| formula | space group | functional | lowest optical phonon at the zone centre (negative if imaginary) [cm⁻¹] |
|---|---|---|---|
| K2AgVCl6 | P-3m1, No. 164 | PBEsol | -33.06 |